Computed values

MgPdSi (P2$_{1}$/c, monoclinic) / DFT-r2SCAN / V/N 16.4 Å^3/atom
LaAu$_{3}$Zn$_{4}$ (P4/mmm, tetragonal) / DFT-r2SCAN / V/N 19.8 Å^3/atom